Computed values

We ran r2SCAN on Cl in an interstitial position (Cl_{i}) in fluorite CaF2 (remark: the guest may have taken a host atom's site) and found that its dNN(Cl–F) at q = +3 is 1.80 Å.